Calculated properties

Q: What does ωB97M-V/SMD//B3LYP-D4 give for the reaction of the OH⁻ anion with Ge(OH)3–OGe(OH)3 (model compound for GeO2) that cleaves the Ge–O linkage in water (associative path, 1 extra explicit water, 1 M etchant) (remark: this method missed its lab check; with so few waters the separated reactants lie too high, so the etchant seems too reactive)?
A: The Gibbs free energy of the reactant complex relative to the separated reactants at 25 °C is -47.8 kJ mol⁻¹, the Gibbs energy of activation for TS1 measured from the separated reactants (Ge-O formation and H transfer, 25 °C) is -28.9 kJ mol⁻¹, the free energy ΔG of the reaction intermediate referenced to infinitely separated reactants (adduct, 25 °C) is -59.7 kJ mol⁻¹, the Gibbs energy at 25 °C of the second transition state, where the germanium–oxygen bond breaks, referenced to infinitely separated reactants is -22.6 kJ mol⁻¹ and the relative Gibbs energy of the post-reaction complex (25 °C, separated reactants as zero) is -52.1 kJ mol⁻¹.

Task: estimate the LC-ωPBE-D3(BJ)/SMD//B3LYP-D4 result for the HfF3-NHHf(OH)3 + HCl reaction in water (Hf–N cleavage, cluster model of an oxidized Hf nitride surface) (1 M pre-complexed etchant, +3 explicit H2O, new metal-ligand bond forms first) (remark: this method missed its lab check; includes the metal's uptake of water; the metal may hold too few waters; forms with a further bridge, which can be much lower, were left out).
Answer: Gibbs free energy of the reactant complex relative to the separated reactants at 25 °C -201.8 kJ mol⁻¹, free energy of the Hf–Cl bond-forming transition state TS1 relative to the isolated reactants at 25 °C -170.2 kJ mol⁻¹, Gibbs free energy change from the separated reactants to the bond-intact intermediate bearing a new non-water ligand on the metal center at 25 °C -225.6 kJ mol⁻¹, Gibbs energy at 25 °C of the second transition state, where the hafnium–nitrogen bond breaks, referenced to infinitely separated reactants -155.3 kJ mol⁻¹ and relative Gibbs energy of the post-reaction complex (25 °C, separated reactants as zero) -266.5 kJ mol⁻¹